First-principles data

| Compound | System | Functional | Remark | Result |
|---|---|---|---|---|
| clean (001) surface of C54-type TiSi2 | H2O adsorbed on a full inhibitor layer of aniline (bound by aniline → C6H6N* + H*; 4.5 per nm²), 1.57 nm² supercell | transition-state theory on rev-vdW-DF2//r2SCAN+rVV10 | r2SCAN+rVV10 missed its lab check on layers' densities and losses; the slab has a lower form | Arrhenius activation energy of molecular desorption (250 °C) 0.64 eV; log10 of the rate constant of molecular desorption in s⁻¹ (150 °C) 8.7; log10 of the rate constant of molecular desorption in s⁻¹ (250 °C) 10.2; log10 of the rate constant of molecular desorption in s⁻¹ (350 °C) 11.2; log10 of the rate constant of molecular desorption in s⁻¹ (450 °C) 11.8 |
| Al2O3 (amorphous, bare surface) | tricarbonyl(trimethylenemethane)ruthenium adsorbed on a full inhibitor layer of (dimethylamino)trimethylsilane (bound by SiMe3(NMe2) → SiC4H12N* + CH3*; 0.9 per nm²), 1.11 nm² supercell | transition-state theory on r2SCAN+rVV10 | not checked against measurements; one patch of a glass that a learned potential made; with estimated vibrations | Arrhenius activation energy of molecular desorption (250 °C) 0.78 eV; log10 of the prefactor of molecular desorption in s⁻¹ (250 °C) 17.6; log10 of the rate constant of molecular desorption in s⁻¹ (150 °C) 8.3; log10 of the rate constant of molecular desorption in s⁻¹ (250 °C) 10.1; log10 of the rate constant of molecular desorption in s⁻¹ (350 °C) 11.3 |
| clean W(110) | isopropoxodimethylaluminium adsorbed on a full inhibitor layer of aniline (bound by aniline → C6H6N* + ½ H2; 2.7 per nm²), 1.48 nm² supercell | transition-state theory on rev-vdW-DF2//r2SCAN+rVV10 | not checked against measurements; with estimated vibrations | Arrhenius activation energy of molecular desorption (250 °C) 1.07 eV; log10 of the rate constant of molecular desorption in s⁻¹ (150 °C) 7.2; log10 of the rate constant of molecular desorption in s⁻¹ (250 °C) 9.6; log10 of the rate constant of molecular desorption in s⁻¹ (350 °C) 11.3 |
| OH-terminated amorphous HfO2 (6.7 OH nm⁻²) | trichloro(cyclopentadienyl)hafnium adsorbed on a full inhibitor layer of aniline (bound by aniline + OH* → C6H6N* + H2O; 4.2 per nm²), less one molecule per cell,, 1.19 nm² supercell | transition-state theory on HSE06-D3(BJ)//r2SCAN+rVV10 | not checked against measurements; one patch of a glass that a learned potential made; with estimated vibrations | Arrhenius activation energy of molecular desorption (250 °C) 0.81 eV; log10 of the rate constant of molecular desorption in s⁻¹ (150 °C) 8.0; log10 of the rate constant of molecular desorption in s⁻¹ (250 °C) 9.9; log10 of the rate constant of molecular desorption in s⁻¹ (350 °C) 11.2 |
| clean Ru(10-10) | MoCl5 adsorbed, 0.92 nm² supercell | transition-state theory on optB88-vdW//r2SCAN+rVV10 | not checked against measurements; its electronic state is in doubt; r2SCAN+rVV10's magnetism here may be an artefact | Arrhenius activation energy of molecular desorption (250 °C) 6.69 eV; log10 of the rate constant of molecular desorption in s⁻¹ (150 °C) -60.6; log10 of the rate constant of molecular desorption in s⁻¹ (250 °C) -45.3; log10 of the rate constant of molecular desorption in s⁻¹ (350 °C) -35.0; log10 of the rate constant of molecular desorption in s⁻¹ (450 °C) -27.6 |
| model SiOCH: methylated a-SiO2, 2.8 Si-CH3 nm⁻², 1.4 OH nm⁻² | dicobalt hexacarbonyl tert-butylacetylene adsorbed on a full inhibitor layer of (dimethylamino)trimethylsilane (bound by SiMe3(NMe2) + H* → SiC3H9* + C2H7N; 0.7 per nm²), 1.45 nm² supercell | transition-state theory on optB88-vdW//r2SCAN+rVV10 | not checked against measurements; one patch of a glass that a learned potential made; the slab may have a lower form; with estimated vibrations | Arrhenius activation energy of molecular desorption (250 °C) 0.93 eV; log10 of the rate constant of molecular desorption in s⁻¹ (150 °C) 7.8; log10 of the rate constant of molecular desorption in s⁻¹ (250 °C) 9.9; log10 of the rate constant of molecular desorption in s⁻¹ (350 °C) 11.4 |
| OH-terminated amorphous InGaZnO4 (6.9 OH nm⁻²) | tricarbonyl(trimethylenemethane)ruthenium adsorbed on a full inhibitor layer of aniline (bound by aniline + OH* → C6H6N* + H2O; 4.3 per nm²), less one molecule per cell,, 1.16 nm² supercell | transition-state theory on HSE06-D3(BJ)//r2SCAN+rVV10 | not checked against measurements; one patch of a glass that a learned potential made; the slab has a lower form; with estimated vibrations | Arrhenius activation energy of molecular desorption (250 °C) 0.60 eV; log10 of the rate constant of molecular desorption in s⁻¹ (150 °C) 10.4; log10 of the rate constant of molecular desorption in s⁻¹ (250 °C) 11.8; log10 of the rate constant of molecular desorption in s⁻¹ (350 °C) 12.7 |
| disordered RuO2 layer on Ru(0001), with 3.8 OH per nm² (a model of ruthenium's native oxide) | MoCl5 adsorbed on a full inhibitor layer of acetylacetone (enol) (bound by Hacac + OH* → C5H7O2* + H2O; 2.5 per nm²), 1.57 nm² supercell | transition-state theory on optB88-vdW//r2SCAN+rVV10 | not checked against measurements; its electronic state is in doubt; one patch of a glass that a learned potential made; with estimated vibrations | Arrhenius activation energy of molecular desorption (400 °C) 1.78 eV; log10 of the rate constant of molecular desorption in s⁻¹ (250 °C) 1.9; log10 of the rate constant of molecular desorption in s⁻¹ (400 °C) 5.7; log10 of the rate constant of molecular desorption in s⁻¹ (550 °C) 8.1 |